Simulation summary

formula  symmetry  system  theory  remark  frequency below which phonons carry 50% of the heat [THz]  phonon mean-free-path threshold below which 50% of heat conduction occurs [nm]
zinc-blende GeSi  -  W(Si), ordered cell, 1 × 10²⁰ defects per cm³, each with charge -1 and 1 unpaired spin, no phonon scattering by free carriers, BTE-RTA at 300 K  r²SCAN + T-matrix and Boltzmann transport  this method missed its lab check on dopants that give free carriers; leaves out scattering by the defect's spin or reorientation; the real, disordered material conducts heat much less well; the force constants are rough; sensitive to a small gap between the defect's levels  1.3  350
cubic carbon  Fd-3m, No. 227  Na(i), charge state -1, free-carrier scattering neglected, defect concentration 1 × 10²⁰ cm⁻³, T = 300 K, RTA  PBEsol (partly with r²SCAN force constants) + T-matrix and Boltzmann transport  the same calculation in r2SCAN missed its lab check on dopants that give free carriers; from a small supercell, whose images affect the defect strongly  3.7  2400
ZnTe  F-43m  C on Zn's site, neutral, 1e20 defects/cm³, 300 K, relaxation-time approximation  r²SCAN + T-matrix and Boltzmann transport  this method missed its lab check  0.93  210
3C-SiC  F-43m  Fe on Si's site, charge +2, 2 unpaired electrons, no free-carrier scattering, 1e20 defects/cm³, 300 K, relaxation-time approximation  r²SCAN + T-matrix and Boltzmann transport  this method missed its lab check on dopants that give free carriers; the defect's scattering is probably a little low; leaves out scattering by the defect's spin or reorientation; may not be converged in the phonon mesh  2.8  1100
sapphire (aluminum oxide)  -  C(Al), charge state -1, free-carrier scattering neglected, defect concentration 1 × 10²⁰ cm⁻³, T = 300 K, RTA  r²SCAN + T-matrix and Boltzmann transport  this method missed its lab check on dopants that give free carriers; the defect's scattering is probably a little low  3.9  61
ZB gallium arsenide  -  Si(i), neutral defects, 1 × 10²⁰ cm⁻³, 300 K, RTA  r²SCAN + T-matrix and Boltzmann transport  this method missed its lab check; its structure depends on the supercell's size  2.3  48
zinc-blende ZnSe  F-43m  As on Zn's site, charge +1, no free-carrier scattering, 1e20 defects/cm³, 300 K, relaxation-time approximation  r²SCAN + T-matrix and Boltzmann transport  this method missed its lab check on dopants that give free carriers; the defect's scattering is probably a little low  1.6  65
baddeleyite-type hafnia  -  P(i), charge state +3, free-carrier scattering neglected, defect concentration 1 × 10²⁰ cm⁻³, T = 300 K, RTA  HSE06 (partly with r²SCAN force constants) + T-matrix and Boltzmann transport  the same calculation in r2SCAN missed its lab check on dopants that give free carriers; the defect's scattering is probably a little low; the host's anharmonic force constants fit less well than usual  1.9  42